Simulation summary

We ran r2SCAN+rVV10 on trigonal Ag1 Te6 Ti3 (P3̄1m) and found that its volumetric mass density is 6.32 g/cm³, its decomposition energy (negative if stable) is 40 meV/atom, its cohesive energy Ec is 4.00 eV atom⁻¹ and its DOS(EF) is 0.46 per eV per atom.
We ran r2SCAN+D3 on triclinic (C₃H₄N₂)(C₂N₂S₄) (P1) and found that its volumetric mass density is 1.59 g/cm³.
When orthorhombic F2 K2 O1 Rb2 (Cmmm) is calculated with DFT (r2SCAN), the volumetric mass density is 2.99 g/cm³, the decomposition energy (negative if stable) is 53 meV/atom and the cohesive energy Ec is 3.20 eV atom⁻¹.
When tetragonal Nb1 S1 Ta1 (P4mm) is calculated with r2SCAN+rVV10, the volumetric mass density is 9.94 g/cm³, the decomposition energy (negative if stable) is 45 meV/atom, the cohesive energy Ec is 6.81 eV atom⁻¹ and the DOS(EF) is 0.63 per eV per atom.
When hexagonal Au1 Nd1 Sn1 (P6₃mc) is calculated with DFT (PBE), the volumetric mass density is 10.02 g/cm³, the decomposition energy (negative if stable) is 11 meV/atom and the DOS(EF) is 0.17 per eV per atom.
We ran DFT (PBE) on NaCr2S4 (C2/m) and found that its volumetric mass density is 3.13 g/cm³, its decomposition energy (negative if stable) is 23 meV/atom, its cohesive energy Ec is 3.90 eV atom⁻¹ and its DOS(EF) is 0.59 per eV per atom.
When cubic Li1 Rh1 Tl2 (Fm3̄m) is calculated with DFT (r2SCAN), the volumetric mass density is 11.68 g/cm³, the decomposition energy (negative if stable) is 14 meV/atom, the cohesive energy Ec is 2.94 eV atom⁻¹ and the DOS(EF) is 0.35 per eV per atom.
When Y3Ru (Pnma) is calculated with DFT (r2SCAN), the volumetric mass density is 5.69 g/cm³, the decomposition energy (negative if stable) is -11 meV/atom, the cohesive energy Ec is 4.96 eV atom⁻¹ and the DOS(EF) is 0.65 per eV per atom.
When trigonal As2 Be2 Li1 Na1 (P3̄m1) is calculated with DFT (r2SCAN), the volumetric mass density is 3.21 g/cm³, the decomposition energy (negative if stable) is 13 meV/atom and the cohesive energy Ec is 3.21 eV atom⁻¹.
We ran DFT (r2SCAN) on monoclinic Hg1 O6 Pb2 W1 (C2) and found that its volumetric mass density is 9.16 g/cm³ and its cohesive energy Ec is 4.67 eV atom⁻¹.
We ran DFT (r2SCAN) on RbCd(CO3)F (P-6m2) and found that its volumetric mass density is 4.50 g/cm³, its decomposition energy (negative if stable) is 43 meV/atom and its cohesive energy Ec is 4.58 eV atom⁻¹.
When delafossite AgCrO₂ (R3̄m) is calculated with r2SCAN+U, the volumetric mass density is 6.63 g/cm³ and the decomposition energy (negative if stable) is -78 meV/atom. In experiments on it, the density is 6850 kg/m³.
We ran DFT (r2SCAN) on tetragonal Co2 Os1 Pd2 (P4/mmm) and found that its volumetric mass density is 13.12 g/cm³, its cohesive energy Ec is 5.03 eV atom⁻¹ and its DOS(EF) is 0.911 per eV per atom.
When monoclinic Ac1 Ba2 Bi1 O6 (Pc) is calculated with DFT (r2SCAN), the volumetric mass density is 7.50 g/cm³, the decomposition energy (negative if stable) is 49 meV/atom and the cohesive energy Ec is 5.20 eV atom⁻¹.
When tetragonal Ge1 Hg2 O4 (I4₁/a) is calculated with r2SCAN+U, the volumetric mass density is 6.92 g/cm³.
We ran r2SCAN+rVV10 on trigonal Li2 O6 Si1 Te1 (P3̄1c) and found that its volumetric mass density is 4.57 g/cm³, its decomposition energy (negative if stable) is 5 meV/atom and its cohesive energy Ec is 4.89 eV atom⁻¹.
We ran DFT (r2SCAN) on rhombohedral F6 Rb1 Ta1 (R3̄) and found that its volumetric mass density is 4.86 g/cm³ and its cohesive energy Ec is 5.27 eV atom⁻¹.
When triclinic Ba2 Co1 Mn1 O4 (P1̄) is calculated with r2SCAN+U, the volumetric mass density is 5.60 g/cm³ and the decomposition energy (negative if stable) is 86 meV/atom.
When orthorhombic B2 Ti1 V2 (Pmc2₁) is calculated with DFT (r2SCAN), the volumetric mass density is 5.48 g/cm³, the cohesive energy Ec is 6.02 eV atom⁻¹ and the DOS(EF) is 0.496 per eV per atom.
We ran r2SCAN+rVV10 on monoclinic NaSO₃F·H₂O (P2₁) and found that its volumetric mass density is 2.19 g/cm³ and its cohesive energy Ec is 3.98 eV atom⁻¹.
We ran DFT (r2SCAN) on rhombohedral Ca1 Ge1 Pd6 Sc1 (R3̄m) (spin-restricted) and found that its volumetric mass density is 8.43 g/cm³, its cohesive energy Ec is 4.55 eV atom⁻¹ and its DOS(EF) is 0.253 per eV per atom.
We ran r2SCAN+rVV10 on tetragonal Cd1 Cl4 Tl2 (P4/mmm) and found that its volumetric mass density is 5.04 g/cm³, its decomposition energy (negative if stable) is 138 meV/atom and its cohesive energy Ec is 2.81 eV atom⁻¹.
When tetragonal Co3 Fe1 (P4/mmm) is calculated with DFT (r2SCAN), the volumetric mass density is 8.63 g/cm³, the decomposition energy (negative if stable) is 1 meV/atom, the cohesive energy Ec is 4.82 eV atom⁻¹ and the DOS(EF) is 0.62 per eV per atom.
When ilmenite NaBiO₃ is calculated with DFT (PBE), the volumetric mass density is 6.15 g/cm³, the decomposition energy (negative if stable) is -20 meV/atom and the cohesive energy Ec is 3.75 eV atom⁻¹. Experiment gives NaBiO3 (R-3) a density of 6.5 g/cm³ (given as relative density).
When RbSb (P212121) is calculated with r2SCAN+rVV10, the volumetric mass density is 4.11 g/cm³ and the cohesive energy Ec is 2.38 eV atom⁻¹. Measurements on RbSb (P212121) find a density of 4.08 g/cm³ (X-ray).
When Lu2Ni12P7 (P-6) is calculated with DFT (r2SCAN), the volumetric mass density is 8.39 g/cm³, the decomposition energy (negative if stable) is -8 meV/atom, the cohesive energy Ec is 5.00 eV atom⁻¹ and the DOS(EF) is 0.47 per eV per atom.
We ran r2SCAN+rVV10 on Li2CdCl4 (P21/m) and found that its volumetric mass density is 2.90 g/cm³ and its cohesive energy Ec is 3.19 eV atom⁻¹.
When hexagonal Ga1 Hg1 La1 (P6₃/mmc) is calculated with DFT (PBEsol), the volumetric mass density is 9.29 g/cm³ and the DOS(EF) is 0.87 per eV per atom.
We ran DFT (PBE) on BeB4 (Cmc21) and found that its volumetric mass density is 2.60 g/cm³, its cohesive energy Ec is 5.50 eV atom⁻¹ and its DOS(EF) is 0.10 per eV per atom. When BeB4 (tetragonal) is measured, the density is 2.57 g/cm³ (300 K, pycnometric).
When triclinic Co2 Li2 O5 (P1̄) is calculated with r2SCAN+U, the volumetric mass density is 4.45 g/cm³ and the decomposition energy (negative if stable) is 142 meV/atom.
When orthorhombic Mn2 Ni1 P6 (Pnnm) is calculated with DFT (PBE), the volumetric mass density is 4.97 g/cm³, the decomposition energy (negative if stable) is 19 meV/atom, the cohesive energy Ec is 4.16 eV atom⁻¹ and the DOS(EF) is 0.36 per eV per atom.
We ran DFT (r2SCAN) on trigonal Cs1 F6 K1 Zr1 (P3m1) and found that its volumetric mass density is 3.85 g/cm³, its decomposition energy (negative if stable) is 34 meV/atom and its cohesive energy Ec is 5.05 eV atom⁻¹.